DFT results

Au5Zn2Ga2 [C2/m, #12]; DFT-r2SCAN; elastic constant C46 -10.5 GPa
Li2MgBr4 [Cmmm, #65]; DFT-r2SCAN; elastic constant C11 37.0 GPa; elastic constant C12 14.1 GPa; elastic constant C13 8.5 GPa; elastic constant C22 37.2 GPa; elastic constant C23 14.3 GPa; elastic constant C33 56.2 GPa
MnPSe3 [C2/m, #12]; r2SCAN+rVV10; elastic constant C46 -1.3 GPa
C10H12Br4N2Pb [C2/m]; r2SCAN+rVV10; elastic constant C11 30.6 GPa; elastic constant C12 13.6 GPa; elastic constant C13 18.6 GPa; elastic constant C22 28.5 GPa; elastic constant C23 12.2 GPa; elastic constant C33 36.9 GPa
In2Ga3Bi [C2/m, #12]; DFT-r2SCAN (remark: elastically unstable); elastic constant C44 -2.1 GPa; elastic constant C55 2.4 GPa; elastic constant C66 3.0 GPa; elastic constant C15 1.8 GPa; elastic constant C25 1.3 GPa; elastic constant C35 5.7 GPa
Y2PtAl3 [R-3m, #166]; DFT-r2SCAN; elastic constant C11 188 GPa; elastic constant C12 60.7 GPa; elastic constant C13 63.5 GPa; elastic constant C33 198 GPa; elastic constant C44 60.5 GPa; elastic constant C14 -2.6 GPa
La3As2Se [Immm, #71]; r2SCAN+rVV10; elastic constant C44 29.1 GPa; elastic constant C55 76.1 GPa; elastic constant C66 29.5 GPa
HgBeTe2 [Cm, #8]; r2SCAN+rVV10; elastic constant C44 28.6 GPa; elastic constant C55 24.4 GPa; elastic constant C66 17.8 GPa; elastic constant C15 1.4 GPa; elastic constant C25 4.9 GPa; elastic constant C35 -8.4 GPa
Ag2Al3 [Immm, #71]; DFT-r2SCAN; elastic constant C44 14.6 GPa; elastic constant C55 48.7 GPa; elastic constant C66 37.1 GPa
UO2(H2AsO4)2·H2O [C2/c, #15]; r2SCAN+rVV10; elastic constant C44 13.8 GPa; elastic constant C55 35.9 GPa; elastic constant C66 13.3 GPa; elastic constant C15 -9.3 GPa; elastic constant C25 8.4 GPa; elastic constant C35 -12.3 GPa
ZrAu2Zn3 [P6/mmm, #191]; DFT-r2SCAN; elastic constant C11 220 GPa; elastic constant C12 101 GPa; elastic constant C13 86.4 GPa; elastic constant C33 244 GPa; elastic constant C44 49.0 GPa
Ta2NiAl3 [R-3m, #166]; DFT-r2SCAN; elastic constant C11 350 GPa; elastic constant C12 82.3 GPa; elastic constant C13 102 GPa; elastic constant C33 383 GPa; elastic constant C44 133 GPa; elastic constant C14 -1.9 GPa